Calculated properties

crystal	symmetry	theory	result
Y2NiMnO6	P21/c	r2SCAN+U	nearest neighbours (Mn–O) 1.90 Å; nearest neighbours (Ni–O) 2.03 Å; nearest neighbours (Y–O) 2.24 Å
Bi4Te3Se3	Cm	r2SCAN+rVV10	nearest neighbours (Bi–Se) 2.85 Å; nearest neighbours (Bi–Te) 3.03 Å
orthorhombic CuPd6Cr2	Fmmm	r²SCAN	nearest neighbours (Cr–Pd) 2.63 Å; nearest neighbours (Pd–Cu) 2.65 Å
orthorhombic V2Mg3O8	Cmce	r²SCAN	nearest neighbours (V–O) 1.69 Å; nearest neighbours (Mg–O) 2.02 Å